Simulation summary

[r2SCAN molecular dynamics] hydroxylated MgO(111), with 13.1 bridging OH per nm², recoil ejection of OH from the surface, kick along the outward normal to the group OH as a whole, which has 3 O-Mg bonds to the surface and whose O lies 0.96 Å below the highest atom, 0.91 nm² cell at 0 K, one trajectory after a recoil of 6.9 eV (remark: the fragment may still share charge with the slab where its flight was stopped): kinetic energy of OH along the surface normal at t = 6.21 fs = 6.04 eV, kinetic energy of OH along the surface normal at t = 13.02 fs = 4.81 eV, kinetic energy of OH along the surface normal at t = 19.26 fs = 4.10 eV, kinetic energy of OH along the surface normal at t = 27.44 fs = 3.43 eV, kinetic energy of OH along the surface normal at t = 36.31 fs = 2.82 eV, kinetic energy of OH along the surface normal at t = 45.31 fs = 2.42 eV